First-principles data

bare Cu(111), reaction [C5HF6O2]* + Hf(NMe2)4 → NMe2* + [C5HF6O2]Hf(NMe2)3* (Hf(NMe2)4 = tetrakis(dimethylamido)hafnium) at a full inhibitor layer of hexafluoroacetylacetone (enol) (bound by Hhfac → C5HO2F6* + ½ H2; 2.7 per nm²), less one molecule per cell,, 1.48 nm² cell, gas at 10 Pa by transition-state theory on optB88-vdW//r²SCAN+rVV10 (remark: not checked against measurements; the product can fall back, so it assumes a further step that takes 1 s; with estimated vibrations) -> log10 of the net rate per site in s⁻¹, ignoring competing reactions (150 °C) -3.5, log10 of the net rate per site in s⁻¹, ignoring competing reactions (250 °C) -6.4, log10 of the net rate per site in s⁻¹, ignoring competing reactions (350 °C) -8.3
Lu$_{3}$Os in No. 62, r2SCAN-optimized geometry with lattice parameters c < a < b by r²SCAN + spin-orbit coupling + Boltzmann transport with a constant mean free path (remark: the same calculation in r2SCAN missed its lab check) -> ordinary weak-field Hall coefficient at 295 K (negative if electron-like) (field along a) -4.25 ×10⁻¹⁰ m³/C, ordinary weak-field Hall coefficient at 295 K (negative if electron-like) (field along b) -18.1 ×10⁻¹⁰ m³/C, ordinary weak-field Hall coefficient at 295 K (negative if electron-like) (field along c) -4.22 ×10⁻¹⁰ m³/C, ordinary weak-field Hall coefficient at 295 K (negative if electron-like) (averaged over directions) -8.87 ×10⁻¹⁰ m³/C
aqueous conversion of [Ni(C6H12NO4)(H2O)2]⁺ (octahedral, triplet, ligand bound by 2 alcohol OH, 1 amine N and 1 carboxyl O, protonated at coordinated alcohol O ×2) to [Ni(C6H12NO4)(H2O)3]⁺ (octahedral, triplet, ligand bound by 1 alcohol OH, 1 amine N and 1 carboxyl O, protonated at alcohol O and coordinated alcohol O), balanced by liquid water; ligand, in any protonation state: bicinate by LC-ωPBE-D3(BJ)/SMD//B3LYP-D4 with no outer waters (remark: not checked against measurements) -> standard Gibbs energy change at 25 °C 15.9 kJ/mol
clean (0001) surface of ruthenium, gain peak (mostly the wag of NH2 bonded to N and Ru) in the infrared difference spectrum (after less before, reacting groups only, field normal to the surface, 20 cm-1 line width) of the step N2H4 → NHNH2* + H* (N2H4 dissociates at a bond to H), A$_{cell}$ = 1.0 nm² by r²SCAN+rVV10 (remark: such values missed their lab check in r2SCAN+rVV10; the product may have lower forms) -> harmonic wavenumber 1060 cm-1
free-standing (101) slab of polar orthorhombic (Pca21) ZrO$_{2}$ with 12 cation layers, polar axis [001], coverage of 3 H$_{2}$O per 37 Å² on each face, with 1 H⁺ per 37 Å² shifted from the positive face to the negative face by LDA on r²SCAN+rVV10 geometries (remark: not checked against measurements; sensitive to the arrangement of H) -> vacuum level at the polarization's positive face minus that at its negative face 0.08 eV
amorphous In-Zn-O with In:Zn = 1:3, Zn atom (bonded to 4 O; 3.02 Å from the defect) at an O vacancy holding two H (charge 0; as two H on metals; the missing O was bonded to 1 In and 3 Zn; nearest metals Zn at 1.9 Å, Zn at 2.1 Å, Zn at 2.2 Å, In at 2.3 Å and Zn at 3.0 Å) by HSE06 on r²SCAN geometries (remark: such values missed their lab check; a learned potential made the glass) -> quadrupole coupling C_Q of ⁶⁷Zn 9.7 MHz
a free-standing (001) film of 4 cation layers cut from tetragonal (P42/nmc) HfO2, indexed on a 3.6 × 3.6 × 5.2 Å cell, with 2 × (O replaced by 2 F) on each face per 25 Å² cell by PBEsol on r²SCAN+rVV10 geometries (remark: not checked against measurements; the film left that phase as it relaxed, and what it became depends on the search) -> excess energy per surface area (mean of both faces, relative to the crystal and free HF and H2O at 0 K) -1.215 J/m², energy relative to the bulk monoclinic (P21/c) phase and free HF and H2O at 0 K -347.3 meV per cation, energy change from the bare film (per O replaced by 2 F, taking up HF and giving off H2O, negative if favorable) -2.097 eV, magnitude of the difference between its faces' vacuum levels 0.01 eV
gaseous IrF2, name: iridium difluoride by binary-encounter-Bethe (BEB) theory on Hartree-Fock orbitals with an ωB97M-V threshold (remark: not checked against measurements; Hartree-Fock's electronic state may differ from DFT's) -> total electron-impact ionization cross section at 12 eV 0.0938 Å², total electron-impact ionization cross section at 15 eV 0.517 Å², total electron-impact ionization cross section at 20 eV 1.63 Å², total electron-impact ionization cross section at 30 eV 3.78 Å², total electron-impact ionization cross section at 50 eV 5.82 Å², total electron-impact ionization cross section at 70 eV 6.57 Å²
non-crystalline Al$_{2}$O$_{3}$ with 7.2 surface OH groups per square nanometer, reaction benzotriazole → C6H4N3* + H* (by N-H scission), slab cell with a surface area of 1.11 nm² by ωB97M-V//r²SCAN+rVV10 (remark: r2SCAN+rVV10 missed its lab check on barriers; a higher saddle may lie on the way; includes a surface proton's move; one patch of a glass that a learned potential made; other bonds change too; the slab has a lower form) -> activation barrier (from the adsorbed state) 0.57 eV
the aqueous cleavage of the Si-N bond of Si(NHSiH3)2(OH)-NHSiH3 (a cluster model of silicon nitride) by NH3, 3 further explicit waters, etchant at 1 mol/L, an alternative to the lowest path found, associative path by PBE0-D3(BJ)/SMD//B3LYP-D4 (remark: this method missed its lab check; ωB97M-V's Si-N barriers are far below those from measured etch rates) -> Gibbs energy barrier at 25 °C (largest rise from the reactants or any minimum reached first) 99.3 kJ/mol
4H-SiC, O–O defect pair (O$_\text{i}$–O$_\text{i}$), 4H polytype, charge +1, spin 1/2, about Cs symmetry, nucleus: C with 1 O at 1.39 Å and 2 Si at 1.81 Å, with the most spin by DD-PBE0 on HSE06 geometries (remark: this charge is never the stable one) -> isotropic ¹³C hyperfine coupling a 95.2 MHz, axial ¹³C hyperfine coupling b (A∥ = a + 2b) 73.3 MHz, net spin on the atom (in its Voronoi cell) 0.692 electrons
amorphous Si$_{3}$N$_{4}$ surface with 4.3 NH$_{2}$ nm⁻² and 4.3 NH nm⁻², reaction APTES → SiC9H23NO3* (in which the surface's N-Si bond parts; APTES = (3-aminopropyl)triethoxysilane), 1.16 nm² slab cell, gas phase at 10 Pa by transition-state theory on r²SCAN+rVV10 (remark: this method missed its lab check on sticking probabilities; crowded by its periodic images; its edge-sharing tetrahedra may be unusually reactive; one patch of a glass that a learned potential made; the slab has a lower form; with estimated vibrations) -> Arrhenius activation energy of the reaction from the adsorbed state (250 °C) 1.50 eV, log10 of the prefactor of the reaction from the adsorbed state in s⁻¹ (250 °C) 14.5, log10 of the rate constant of the reaction from the adsorbed state in s⁻¹ (250 °C) 0.0, log10 of the forward rate per site in s⁻¹, ignoring the reverse reaction (250 °C) -4.4
non-crystalline SiO$_{2}$ with 4.1 surface OH groups per square nanometer, MoF6 adsorbed on a full inhibitor layer of bis(dimethylamino)dimethylsilane (bound by SiMe2(NMe2)2 + H* → SiC4H12N* + C2H7N; 2.1 per nm²), less one molecule per cell,, 1.45 nm² slab cell, gas phase at 10 Pa by transition-state theory on r²SCAN+rVV10 (remark: not checked against measurements; its electronic state is in doubt; one patch of a glass that a learned potential made; the reference layer relaxed to a lower form; the slab has a lower form; with estimated vibrations) -> log10 of the equilibrium fractional coverage by the intact molecule, ignoring reactions (400 °C) -8.6
the gas-phase reaction HBr → Br + H by ωB97M(2)//PBE0-D3(BJ) (remark: not checked against measurements) -> reaction enthalpy at 298 K 360.5 kJ/mol
gas-phase ion-pair formation e⁻ + ZnH(OSiMe3) → Zn(OSiMe3)⁺ (rearranged) + H⁻ + e⁻ by r²SCAN-D4//ωB97X-D3(BJ) (remark: not checked against measurements) -> thermochemical threshold energy at 0 K 8.89 eV
wet-etch step in which aqueous HF$_{2}$⁻ breaks the In-N bond of the InN cluster model In(OH)$_{2}$(H$_{2}$O)-NHIn(OH)$_{2}$(H$_{2}$O), 3 additional explicit H₂O, etchant at 1 mol L⁻¹, path starting with binding of the new group at the metal center by ωB97M-V/SMD//B3LYP-D4 (remark: this method missed its lab check; includes the metal's uptake of water; the metal may hold too few waters; forms with a further bridge, which can be much lower, were left out) -> electronic energy of the product complex relative to the separated reactants -121.9 kJ/mol
nitrogen incorporated in place of oxygen in an amorphous Ga-Zn-O network (Ga-to-Zn ratio of 1 to 5), in place of an O atom that was bonded to Ga at 1.80 and 1.82 Å and Zn at 1.96 Å, Fermi level at the bottom of the conduction band, with 1/2 N$_{2}$ and 1/2 O$_{2}$ as references by HISS (remark: a learned potential made the glass; not checked against measurements, and a related check on crystals missed; a single hole may be bound too weakly; one site in one model) -> formation energy (charge 0) 4.70 eV
amorphous In-Ga-O with In:Ga = 1:1, In atom (neighbours O at 2.00, 2.05, 2.07 and 2.11 Å; nearest metal In at 3.16 Å; 2.55 Å from the defect) at interstitial H (charge +1; as a hydroxyl; nearest metals In at 2.6 Å, In at 2.7 Å, Ga at 2.8 Å, In at 2.8 Å and Ga at 2.9 Å) by LAK on r²SCAN geometries (remark: such values missed their lab check, which had only other elements; a learned potential made the glass) -> quadrupole coupling C_Q of ¹¹⁵In 297 MHz, field-gradient asymmetry η 0.45
elementary step SiCl$_{2}$N(CH$_{3}$)$_{2}$* → N(CH$_{3}$)$_{2}$* + SiCl$_{2}$* over the Si termination of C49-TiSi$_{2}$(021) indexed with a < c < b by r²SCAN+rVV10//rev-vdW-DF2 (remark: the same calculation in rev-vdW-DF2 missed its lab check; the barrier may be too low, as DFT didn't follow the whole path) -> activation barrier from the adsorbed reactant 0.43 eV
amorphous In-Ga-O with In:Ga = 3:1, O atom (of those within 4 Å) whose 1s level changes most at an O vacancy (charge +2) by LAK with a full core hole on r²SCAN geometries (remark: such values missed their lab check; a learned potential made the glass; some sites include a lasting rearrangement of the glass) -> shift of the onset of the O K-edge absorption (relative to the same atom without the defect, mean over the 5 sites where it's bonded to 2 In and 1 Ga) -0.20 eV, shift of the onset of the O K-edge absorption (relative to the same atom without the defect, mean over the 4 sites where it's bonded to 3 In and 1 Ga) -0.07 eV, shift of the onset of the O K-edge absorption (relative to the same atom without the defect, mean over the 4 sites where it's bonded to 4 In) -0.27 eV, shift of the centroid of the O K-edge absorption (relative to the same atom without the defect, mean over 16 sites) -0.08 eV, shift of the centroid of the O K-edge absorption (relative to the same atom without the defect, lowest of 16 sites) -0.44 eV, shift of the centroid of the O K-edge absorption (relative to the same atom without the defect, highest of 16 sites) 0.38 eV
amorphous InGaZnO_x (In/Ga/Zn molar ratio 3/1/2), 8 non-hydroxyl O atoms (those within 4 Å of the defect) at interstitial H (charge -1; as a hydroxyl; nearest metals Zn at 2.4 Å, Zn at 2.4 Å, In at 2.6 Å, In at 2.7 Å and In at 2.9 Å) by r2SCAN (remark: not checked against measurements; a learned potential made the glass; the structure isn't a minimum in HSE06; it may ionize in a larger cell; metals trap two of the electrons, and in HSE06 such forms are almost never as stable as charge +1; includes a lasting rearrangement of the glass; without the cell's charged background, about 0.2 eV higher per unit of positive charge) -> mean initial-state O 1s binding-energy shift (relative to the same atoms without the defect) -0.35 eV
amorphous InGaZnO_x (In/Ga/Zn molar ratio 4/1/1), In atom (bonded to 6 O at 2.05 to 2.35 Å), sample 2, generated by quenching, no defect introduced by HSE06 on r²SCAN geometries (remark: such values missed their lab check, which had only other elements; a learned potential made the glass; the sign means little, as η is near 1) -> quadrupole coupling C_Q of ¹¹⁵In -235 MHz
dissociative electron attachment to gas-phase ZrH$_{2}$F$_{2}$ yielding H⁻ and ZrHF$_{2}$ by B2GP-PLYP-D3(BJ)//ωB97X-D3(BJ) (remark: not checked against measurements) -> thermochemical threshold energy at 0 K 2.55 eV
SiH2SiH2 adsorbed on Co/Si-terminated CoSi2(110) by r²SCAN+rVV10//rev-vdW-DF2 (remark: the same calculation in rev-vdW-DF2 missed its lab check) -> formation energy (against SiH4(g) and H2(g)) -2.27 eV
Hacac on Mo(111), Hacac: acetylacetone (enol) by r²SCAN+rVV10//rev-vdW-DF2 (remark: the same calculation in rev-vdW-DF2 missed its lab check on binding energies) -> harmonic free energy of adsorption at 10 Pa (200 °C) -1.46 eV, harmonic free energy of adsorption at 10 Pa (300 °C) -1.15 eV, harmonic free energy of adsorption at 10 Pa (400 °C) -0.85 eV
solid Hf(C15H27NSi)(C5H5)(Me) (C15H27NSi has SMILES Cc1c(C)c(C)[c-]([Si](C)(C)[N-]C(C)(C)C)c1C), molecular crystal, space group Pna21, 4 formula units per primitive cell, hypothetical packing copied from the Zr analogue, an ordered model of a disordered crystal by rev-vdW-DF2 (remark: this method missed its lab check on differences between like compounds; this functional's sublimation energies depend on the pseudopotentials) -> static sublimation energy (no vibrations) 127.6 kJ/mol, sublimation enthalpy at 298 K (estimated as the static energy minus 2RT) 122.7 kJ/mol, energy to separate the crystal into unrelaxed molecules 131.6 kJ/mol, energy change of a free molecule on relaxing from its shape in the crystal -3.9 kJ/mol
O vacancy near the interface of SiO$_{2}$ on the polar faces of 4H-SiC, 5.2 Å into the amorphous SiO2 from interface 1, the Si face, (0001), of 4H-SiC against SiO2, total charge 0, reaction: Si-Si + H2O → Si-OH + H-Si by r2SCAN (remark: one path at one site in one model; not checked against measurements) -> energy of the initial state relative to the neutral site alone and H2O in the gas -0.13 eV, energy of the transition state relative to the neutral site alone and H2O in the gas 1.12 eV, energy of the final state relative to the neutral site alone and H2O in the gas -2.10 eV
nitrogen incorporated in place of oxygen in an amorphous Ga-Zn-O network (Ga-to-Zn ratio of 5 to 1), on a host O site, original nearest neighbours Ga (1.90 Å), Ga (1.92 Å), Zn (2.01 Å) and Zn (2.12 Å) by HISS (remark: a learned potential made the glass; not checked against measurements, and a related check on crystals missed; a single hole may be bound too weakly; one site in one model) -> effective correlation energy U -0.36 eV
H/Ge(100)-(2×1) with H-Ge-Ge-H dimers, etch step (*Ge)GeF3 + HF(g) + HF(g) → *GeH + GeF4(g) + HF(g) (HF breaking the last Ge-Ge back bond, with a second HF as the proton's relay; once the site has reacted with 2 HF), 1.28 nm² slab model by HSE06-D3(BJ)//r²SCAN+rVV10 with a ωB97M-V cluster correction (remark: r2SCAN+rVV10 missed its lab check on barriers; a barrierless path may exist; other bonds change too; the products lie above the transition state; the saddle covers only part of the step) -> activation barrier (from the adsorbed state) 1.91 eV, transition-state energy (relative to the separated reactants) 1.20 eV
bare Ir(111), surface Ir atom (bonded to 9 Ir, and to C and Al of the adsorbate; 0.2 Å above the adsorbate-free surface's top heavy atom; one of 2 alike) beside intact adsorbed AlEt3, coverage 0.98 per nm² by r²SCAN ΔSCF on r²SCAN+rVV10 geometries (remark: its lab check passed, but had no case like this; partly dissociated, with a bond stretched by over 18%) -> core-level Ir 4f7/2 binding energy (from the Fermi level, calibrated to one measured line) 60.58 eV, core-level Ir 4f7/2 binding-energy shift (relative to the substrate's own line) -0.23 eV, initial-state part of the Ir 4f7/2 shift (relative to the substrate's own line) -0.43 eV, final-state (screening) part of the Ir 4f7/2 shift (relative to the substrate's own line) 0.20 eV
the gas-phase dissociative ionization e⁻ + Rh(EtCp)(cod) → Rh(EtCp) + cod⁺ + 2 e⁻, cod: 1,5-cyclooctadiene by ωB97M-V//ωB97X-D3(BJ) (remark: not checked against measurements) -> thermochemical threshold energy at 0 K 12.01 eV
Rh2Si in Pnma, off-center C on Rh's site, the 4c Rh site whose nearest neighbor is Si at 2.39 Å by r2SCAN (remark: a host atom left its site as it relaxed) -> relaxation volume (192-site supercell) 3.3 Å³, distance from the defect atom to the nearest Rh atom 1.91 Å, displacement of the C defect atom from the center of its site 1.26 Å, Bader charge of the C defect atom -0.56 e